crystal	space group	system	theory	remark	Mg 2p XPS chemical shift relative to the defect-free host [eV]	initial-state Mg 2p binding-energy shift with respect to the pristine crystal [eV]	final-state contribution to the Mg 2p core-level shift relative to the perfect crystal [eV]
MgO	Fm-3m	vacancy-F pair (V_Mg–F_O), charge -1, atom: Mg with 5 O at 2.02 to 2.14 Å and 1 F at 2.18 Å, 2.2 Å from the defect	r²SCAN ΔSCF	such values missed their lab check, which had only other elements; the frozen core may make Mg's shifts 10 to 20% too large	0.00	-0.06	0.06